DFT results

Within r²SCAN+rVV10, the reaction RuCpEt(CO)2 → C9H9O2Ru* + H* (by C-H scission; RuCpEt(CO)2 = dicarbonyl(cyclopentadienyl)(ethyl)ruthenium) at a full inhibitor layer of butanethiol (bound by BuSH → C4H9S* + ½ H2; 5.7 per nm²), less one molecule per cell, on bare Ru(0001) (1.57 nm² cell) (remark: an unconfirmed saddle) is found to have a C–H distance of the forming or breaking bond in the activated complex of 1.37 Å, a H–Ru distance of the forming or breaking bond in the activated complex of 1.67 Å and a C–Ru distance of the forming or breaking bond in the activated complex of 2.70 Å.